Task: estimate the CCSD(T)//ωB97X-D3(BJ) result for the gas-phase dissociative ionization e⁻ + Se(vinyl)2 → Se(vinyl) + C2H3⁺ + 2 e⁻ (remark: not checked against measurements).
Answer: E_th (thermochemical, 0 K) 11.65 eV

Task: estimate the ωB97M-V//ωB97X-D3(BJ) result for the gas-phase dissociation AlF(NH2)2 → AlF(NH2) + NH2 (remark: not checked against measurements).
Answer: bond cleavage energy at 0 K 4.69 eV

Task: estimate the B2GP-PLYP-D3(BJ)//ωB97X-D3(BJ) result for the fragmentation of an isolated TiCl(OH)2 molecule into TiCl(OH)⁻ and OH upon electron attachment (remark: not checked against measurements; spin-contaminated).
Answer: E_th (thermochemical, 0 K) 4.32 eV

Q: What does PBEsol ΔSCF on r2SCAN geometries give for zinc in an interstitial position in zinc blende Si0.5Ge0.5 (an ordered alloy, charge 0, atom: Ge with 4 Si at 2.39 to 2.46 Å and 1 Zn at 2.82 Å, 2.8 Å from the defect) (remark: such values missed their lab check; one k-point can split like atoms by about 0.3 eV)?
A: The ΔBE(Ge 2p) vs. defect-free bulk is 0.06 eV.

Q: What does PBEsol give for a single Ir adatom on α-cristobalite SiO2(101) with 4.9 NH2 per nm² (unreacted with the surface) (remark: the same calculation in r2SCAN+rVV10 missed its lab check; the surface is metastable, as it has a lower form)?
A: The adatom binding energy E_b, free-atom reference (positive = bound) is 3.80 eV.

Task: estimate the r2SCAN-D4//ωB97X-D3(BJ) result for the gas-phase dissociation Zr(CH2Ph)Cl3 → ZrCl3 + CH2Ph (remark: not checked against measurements).
Answer: bond cleavage energy at 0 K 2.53 eV

Q: What does BEEF-vdW on rescaled rev-vdW-DF2 geometries give for one Cu atom replacing one Si atom 6.1 Å under the Si-terminated (111) face of CoSi2 (remark: the same calculation in rev-vdW-DF2 missed its lab check on pure metals; the thin clean slab is slightly more stable with its upper planes slid)?
A: The reaction energy ΔE for host + Cu(s) → Cu-substituted host + Si(s) is 1.24 eV.

Q: What does transition-state theory on ωB97M-V//r2SCAN+rVV10 give for Mo(CO)6 adsorbed on a-HfO2 with an OH site density of 6.7 sites/nm² (cell footprint 1.19 nm²) (remark: not checked against measurements; one patch of a glass that a learned potential made)?
A: The Arrhenius activation energy E_a,des for desorption of the intact molecule, T = 250 °C is 0.70 eV, the base-10 logarithm of the rate constant for desorption of the intact molecule in s⁻¹ at 150 °C is 8.5, the base-10 logarithm of the rate constant for desorption of the intact molecule in s⁻¹ at 250 °C is 10.1, the base-10 logarithm of the rate constant for desorption of the intact molecule in s⁻¹ at 350 °C is 11.2 and the base-10 logarithm of the rate constant for desorption of the intact molecule in s⁻¹ at 450 °C is 12.0.

Task: estimate the r²SCAN result for an O atom (neighbours Zn at 1.91 Å (which has 3 O), In at 2.10 Å (5 O), In at 2.10 Å (4 O); 2.87 Å from the defect) at an O vacancy (charge 0; the missing O was bonded to 2 In, 1 Ga and 1 Zn; nearest metals Zn at 1.8 Å, Ga at 1.9 Å, In at 2.6 Å, In at 2.6 Å and Ga at 3.3 Å) in low-density amorphous InGaZnO4 (4.75 g/cm³) (remark: such values missed their lab check; a learned potential made the glass).
Answer: ¹⁷O NMR quadrupolar coupling parameter C_Q 5.84 MHz and electric-field-gradient (EFG) asymmetry η 0.38

Task: estimate the PBEsol ΔSCF on r2SCAN+rVV10 geometries result for an N atom (in C6H18HfN3; bonded to 2 C and Hf; accepting an H bond from O; one of 3 alike) of the adsorbed product of the step O-H* + Hf(NMe2)4 → O-Hf(NMe2)3* + HNMe2 on 4H-SiC(0001) surface with one OH bonded to each topmost Si atom (coverage 1.02 × 10¹⁴ cm⁻²) (remark: not checked against measurements; an idealized termination; the product may have lower forms).
Answer: N 1s binding energy shift relative to N bonded to 2 C and one Hf in gas-phase TDMAH -0.66 eV

Q: What does ωB97M-V/SMD//B3LYP-D4 with no outer waters give for the aqueous conversion of [LaCl2(H2O)7]⁺ (capped square antiprismatic, singlet) to [LaCl2(H2O)5]⁺ (capped trigonal prismatic, singlet) (balanced by liquid water) (remark: not checked against measurements)?
A: The standard Gibbs free energy change at 25 °C is 5.9 kJ mol⁻¹.

Task: estimate the PBE0-D3(BJ) result for the gas-phase reaction SnEt2 → SnEt + Et.
Answer: bond dissociation energy at 298 K (as an enthalpy) 204.3 kJ mol⁻¹ and ΔS_rxn at 298 K and 1 bar 182 J/(mol K)

Q: What does scalar-relativistic r2SCAN give for a pair of neutral B and W atoms in vacuum (μ < 0 if W is δ−, lowest-energy electronic solution found)?
A: The μ at 0.15 Å separation is 0.41 D, the μ at 0.2 Å separation is 0.47 D, the μ at 0.25 Å separation is 1.06 D, the μ at 0.3 Å separation is 1.24 D, the μ at 0.35 Å separation is 1.31 D and the μ at 0.4 Å separation is 1.27 D.

Q: What does transition-state theory on r2SCAN+rVV10 (no better than guessing on published processes) give for the initial uptake of (1-ethyl-1,4-cyclohexadiene)(ethylbenzene)ruthenium after the inhibitor aniline (100 Pa; a layer with a one-molecule gap in each cell wherever it stays) on bare TiN(100) versus amorphous Si3N4 with 4.3 NH2 and 4.3 NH per nm² (precursor at 10 Pa) (remark: this method missed its lab check on sticking probabilities; first steps on ideal surfaces, not a film's selectivity; one patch of a glass that a learned potential made; the limits are for a further step that takes 1 s or no time; the slab has a lower form; this approach missed its lab check on selectivity; uptake on Si3N4 is rough; uptake on TiN(100) is rough)?
A: The lower limit of lg(r_TiN(100)/r_Si3N4) at 150 °C is -7.8 and the log10 of the TiN(100)/Si3N4 uptake rate ratio, upper limit, at 150 °C is -5.5.

Q: What does transition-state theory on rev-vdW-DF2//r2SCAN+rVV10 (no better than guessing on published processes) give for the initial uptake of MoOCl4 after the inhibitor (dimethylamino)trimethylsilane (100 Pa; a full layer wherever it stays) on uncovered TiN(100) compared with amorphous SiO2 having an OH density of 4.1 nm⁻² (precursor pressure of 10 Pa) (remark: this method missed its lab check on sticking probabilities; first steps on ideal surfaces, not a film's selectivity; one patch of a glass that a learned potential made; the slab has a lower form; this approach missed its lab check on selectivity)?
A: The orders of magnitude in uptake-rate ratio, TiN(100) over SiO2, at 250 °C is 20.2.

Q: What does a mean-field microkinetic model on rev-vdW-DF2 (worse than guessing on published processes) give for thermal ALD of NiAl on Al/Ni-terminated NiAl(110) from Ni(CH2CHCH2)2, then AlI3, then H2 (doses: 10 Pa for 2 s then 100 Pa for 10 s then 100 Pa for 10 s, with 5 s purges) (remark: this model missed its lab check; growth from the precursor alone may be false; the model has no sink for the precursor's carbon, so any that stays limits growth; no growth of NiAl, with solid C favoured; that may be false, as this functional puts deposition too far uphill; not yet steady)?
A: The net GPC (Al, 100 °C) is 0.00 atoms/nm² and the net GPC (Ni, 100 °C) is 0.080 atoms/nm².

Q: What does PBEsol give for antipolar o-Hf0.25Zr0.75O2 (Pbca) with Ce substituted at 6.25% of the cation sites (relaxed lattice parameters and positions (zero stress), one Zr23Hf7Ce2O64 SQS, no configurational averaging) (remark: not checked against measurements)?
A: The energy relative to the polar orthorhombic Pca2_1 phase is -8.8 meV per formula unit.

Task: estimate the r2SCAN+rVV10 result for one Ne atom in amorphous Si:H at 10 at.% H concentration (cell composition H12Si108) (guest stationary in the most stable position of one cell, its centre 2.6 Å from the nearest atom of the empty glass, nearest guest–host pair Ne–H at 2.62 Å) (remark: a learned potential made the glass).
Answer: highest harmonic vibrational wavenumber of the guest in the rigid glass 80 cm⁻¹ and harmonic vibrational frequency of the guest's 2nd highest mode with the glass atoms frozen 50 cm⁻¹

Q: What does transition-state theory on rev-vdW-DF2//r2SCAN+rVV10 (no better than guessing on published processes) give for the initial uptake of bis(ethylcyclopentadienyl)ruthenium after the inhibitor hexanethiol (100 Pa; a full layer wherever it stays) on pristine Cu(111) against a methylated amorphous SiO2 model of SiOCH bearing 2.8 Si-CH3 and 1.4 OH groups per nm² (precursor pressure of 10 Pa) (remark: this method missed its lab check on sticking probabilities; first steps on ideal surfaces, not a film's selectivity; one patch of a glass that a learned potential made; the limits are for a further step that takes 1 s or no time; the slab may have a lower form; this approach missed its lab check on selectivity; uptake on Cu(111) is rough; uptake on SiOCH may be too high)?
A: The lower limit of log10 of the uptake-rate ratio Cu(111)/SiOCH at 150 °C is -51.6 and the maximum log10 ratio of uptake rates, Cu(111) over SiOCH, at 150 °C (upper bound) is -48.6.

Q: What does RPBE ΔSCF on r2SCAN+rVV10 geometries give for a C atom (bonded to O and Co, and to 3 Ru of the surface; one of 2 alike) of intact adsorbed CoCp(CO)2 on Ru(0001)-p(2×2)-O (θ = 1/4, hcp sites) (coverage 0.99 × 10¹⁴ cm⁻²) (remark: its lab check passed, but had no case like this)?
A: The C 1s core-level binding energy (CLBE, Fermi-level reference, aligned to one measured peak) is 285.40 eV.

Task: estimate the r2SCAN with semicore states result for an O atom (bonded to 3 Ga at 1.83 to 1.93 Å) in amorphous ternary oxide containing gallium and zinc in a mole ratio of 2 to 1 (undefected host, quenched structure no. 2) (remark: such values missed their lab check; a learned potential made the glass).
Answer: ¹⁷O NMR quadrupolar coupling parameter C_Q 3.61 MHz

Q: What does PBEsol ΔSCF on HSE06 geometries give for a Si atom (bonded to 4 C at 1.80 to 1.92 Å; 1.8 Å from the defect's centre; 1.3 Å into the 4H-SiC from the interface at the C face (000-1) of 4H-SiC) at a C dangling bond (backed by three Si) (charge -1; 0.8 Å into the 4H-SiC from the interface at the C face (000-1) of 4H-SiC) in a stack of SiO2 on the polar faces of 4H-SiC (model 4) (remark: atoms' shifts narrowly missed their lab check; one small model of the interface; the frozen core made Si's shifts 12% too large in test molecules)?
A: The ΔBE (Si 2p, same atom, with defect minus without) is -0.91 eV, the initial-state term of ΔE_B(Si 2p) relative to the same atom in the defect-free model is -0.87 eV and the final-state contribution to the Si 2p core-level shift relative to the same atom without the defect is -0.04 eV.

Q: What does B3LYP-D4/C-PCM with 12 explicit outer waters give for [Ru(C3H4N2)(OH)(H2O)4]⁺ in aqueous solution (octahedral, singlet, ligand bound by 1 ring N, protonated at ring N; ligand, in any protonation state: imidazole)?
A: The mean ruthenium–ring nitrogen bond length is 2.034 Å, the average Ru–OH bond length is 2.106 Å, the average Ru–O distance to the coordinated water molecules is 2.185 Å, the total number of HBs donated to the outer solvating waters is 9 and the number of hydrogen bonds accepted from outer-sphere water molecules is 6.

Q: What does r2SCAN+rVV10//rev-vdW-DF2 give for B2(ads) → 2 B(ads) on Mo(321) (remark: not checked against measurements)?
A: The energy change of the surface reaction, each species adsorbed on its own is 0.19 eV.

Task: estimate the B3LYP-D4/C-PCM with 12 explicit outer waters result for [Ni(NH3)5(H2O)]2+ in water (spin-1 octahedral complex).
Answer: average Ni–NH3 bond length 2.142 Å, average Ni–O distance to the coordinated water molecules 2.150 Å, total number of HBs donated to the outer solvating waters 3 and number of hydrogen bonds accepted from outer-sphere water molecules 1

Q: What does PBEsol give for rock salt GaN with Ca on 12.5% of the cation sites and compensating vacancies on 4.17% of the N sites (stress-free, one quasi-random Ga42Ca6N46 cell) (remark: not checked against measurements)?
A: The a-axis lattice parameter is 4.417 Å.

Task: estimate the HSE06 result for carbon at a substitutional site adjacent to antimony at a substitutional site in diamond cubic silicon [Fd-3m] (charge 0, spin 1/2, about C3v symmetry, nucleus: Si with 4 Si at 2.34 to 2.36 Å, 6.38 Å from the atom with the most spin, mean of 3 alike).
Answer: integrated spin magnetization in the atom's Voronoi volume 0.017 electrons, local s-channel spin population (PAW-sphere projection) 0.001 electrons, l = 1 component of the spin population in the atom's PAW sphere 0.001 electrons and d contribution to the site's PAW-sphere spin magnetisation 0.002 electrons

Q: What does r²SCAN give for rhodium in an interstitial position in wurtzite gallium nitride [P63mc] (lowest-energy configuration for each charge state) (remark: not checked against measurements)?
A: The lowest eigenvalue of the elastic dipole tensor in charge state 0 (positive for lattice expansion) is 23.0 eV, the middle principal value of the elastic dipole tensor P_ij at q = 0 (positive = expands the crystal) is 25.0 eV and the largest principal value of the elastic dipole tensor in charge state 0 (positive for lattice expansion) is 28.0 eV.

Q: What does r2SCAN+rVV10 give for trisilylamine adsorbed on amorphous Si3N4 with 4.3 NH2 and 4.3 NH per nm² (coverage 0.86 per nm², intact) (remark: not checked against measurements; one small patch, and a learned potential made the glass; the surface is metastable, as it has a lower form)?
A: The E_ads (negative for stable adsorption) is -0.69 eV.

Task: estimate the ωB97M-V//ωB97X-D3(BJ) result for gaseous ZrCl(NMe2) (name: chloro(dimethylamido)zirconium) (remark: a ground state's spin is unsure).
Answer: Zr 5s character of the vertically ionized orbital 52 %, Zr 4d character of the vertically ionized orbital 39 %, hole-orbital weight outside the occupied free-atom shells (vertical ionization) 6 % and root-mean-square radius of the orbital emptied on vertical ionisation 1.9 Å

Task: estimate the r2SCAN+rVV10 result for a 4-layer WSe2 slab with stacking order AbA-BcB-AbA-BaB (stacking listed bottom to top, anions in uppercase).
Answer: lattice constant set equal to that of the freestanding monolayer 3.303 Å

Task: estimate the HSE06 on r2SCAN geometries result for an O atom (bonded to 2 In and 2 Zn; 3.29 Å from the defect) at interstitial H (charge +1; as a hydroxyl; nearest metals Zn at 2.6 Å, In at 2.6 Å, In at 2.6 Å, Zn at 3.0 Å and Ga at 3.0 Å) in a-InGaZnO (In:Ga:Zn = 2:1:1) (remark: such values missed their lab check; a learned potential made the glass).
Answer: ¹⁷O NMR quadrupolar coupling parameter C_Q 1.82 MHz